compound, system, theory, remark, "layer-resolved carrier fraction (layer 1 from the bottom, ne = 1×10¹³ cm⁻²)", "layer-resolved carrier fraction (layer 2 from the bottom, ne = 1×10¹³ cm⁻²)", "layer-resolved carrier fraction (layer 3 from the bottom, ne = 1×10¹³ cm⁻²)", "layer-resolved carrier fraction (layer 1 from the bottom, ne = 3×10¹³ cm⁻²)", "layer-resolved carrier fraction (layer 2 from the bottom, ne = 3×10¹³ cm⁻²)", "layer-resolved carrier fraction (layer 3 from the bottom, ne = 3×10¹³ cm⁻²)"
a 3-layer stack of WS2 in AbA BcB CaC stacking, "sites lettered from the bottom, anions in capitals, doped by two symmetric gates, carriers at 300 K, atoms held fixed", LDA, not checked against measurements, 0.42, 0.42, 0.17, 0.41, 0.39, 0.21
3-layer stack of InSe in AbbA CaaC AbbA stacking, "site letters run upward, cations lowercase and anions uppercase, doped between two symmetric gate electrodes, Fermi statistics at 300 K, nuclei fixed", rev-vdW-DF2, not checked against measurements, 0.33, 0.35, 0.33, 0.33, 0.34, 0.33
a 3-layer stack of MoSe2 in AbA CaC AbA stacking, "sites lettered from the bottom, anions in capitals, doped by two symmetric gates, carriers at 300 K, atoms held fixed", rev-vdW-DF2 with spin-orbit coupling, not checked against measurements, 0.24, 0.52, 0.24, 0.26, 0.47, 0.26
parallel-stacked 3-layer MoS2 with an AbA BcB AbA sequence, "site letters run upward, cations lowercase and anions uppercase, doped between two symmetric gate electrodes, Fermi statistics at 300 K, nuclei fixed", rev-vdW-DF2, not checked against measurements, 0.32, 0.36, 0.32, 0.34, 0.31, 0.34